DFT results

Task: estimate the GGA-PBEsol result for CoAuAgSn2 intermetallic (P3m1, No. 156).
Answer: formation energy from the elements 0.03 eV per atom

Q: What does SG4 give for Sr2PdGa10 intermetallic (I4/mmm, No. 139) (remark: doubtful: it includes the strain energy of another functional's geometry)?
A: The formation energy from the elements is -0.47 eV per atom.

Task: estimate the HSE result for HfTi2C2 (hafnium titanium carbide) (R-3m, No. 166) (remark: doubtful: it includes the strain energy of another functional's geometry).
Answer: formation energy from the elements -0.86 eV per atom

Task: estimate the r²SCAN result for IrPdGe2 (Pmn21).
Answer: formation energy from the elements -0.41 eV per atom

Q: What does r2SCAN+rVV10 give for CsTiTeSe (Cc, No. 9)?
A: The formation energy from the elements is -1.28 eV per atom.

Task: estimate the r²SCAN result for Fe4GaAl5 (P4/mmm) (remark: doubtful: it includes the strain energy of another functional's geometry).
Answer: formation energy from the elements -0.10 eV per atom

Task: estimate the BEEF-vdW result for Ti2NbNi3Cu3Al3 (Imm2, No. 44).
Answer: formation energy from the elements -0.42 eV per atom

Q: What does r²SCAN give for Y2InP (yttrium indium phosphide) (R-3m, No. 166)?
A: The formation energy from the elements is -1.19 eV per atom.

Task: estimate the PET-OMAD-S (machine-learned potential) result for Mg4TiPt5 intermetallic (P4/mmm, No. 123).
Answer: formation energy from the elements -0.84 eV per atom

Task: estimate the GGA-PBEsol result for MgAg3In3 (R-3).
Answer: formation energy from the elements -0.08 eV per atom

Q: What does r2SCAN-L give for Ba2CrNbO6 (barium chromium niobium oxide) (Fm-3m, No. 225) (remark: not the ground state)?
A: The formation energy from the elements is -2.98 eV per atom.

Q: What does r2SCAN+SOC give for copper germanide (I4/mmm, No. 139) (remark: doubtful: it includes the strain energy of another functional's geometry)?
A: The formation energy from the elements is 0.04 eV per atom.